DFT results

When CaCdTl4 in Cmmm (wavelength: 300, thickness: 10) is calculated with PBEsol, the least plasma energy over polarisations is 5.47 eV, the reflectance at 300 nm is 63 %, the plasmonic quality −ε1/ε2 at 300 nm is 1.27, the lightness L* is 92, the redness a* is -1 and the yellowness b* is 0.00.

When CaThV2O8 in I-4m2 is calculated with an independent-particle absorption spectrum (r²SCAN, shifted to HSE06's gap), the spread of the onset of absorption between polarisations is 0.21 eV, the absorption coefficient at 589 nm is 0.00 per μm, the birefringence at 589 nm is 0.182 and the computed height of the onset of absorption above the band gap is 0.21 eV.

We ran r²SCAN+rVV10 on NaVO3·H2O in P1 and found that its density is 2.89 g/cm³ and its cohesive energy is 4.63 eV/atom.

When PbTaS2 in P63/mmc is calculated with r2SCAN, the plasma energy in r2SCAN is 4.60 eV, the resistivity at 300 K of a square wire 8 nm wide in r2SCAN is 26.0 μΩ cm, the phonon-limited resistivity at 77 K by Ziman's formula in r2SCAN is 3.96 μΩ cm, the rise of the phonon-limited resistivity with temperature at 300 K in r2SCAN is 0.36 % per K, the Drude lifetime of the electrons at 300 K in r2SCAN is 11.2 fs and the ratio of the highest to the lowest resistivity by direction is 3.08.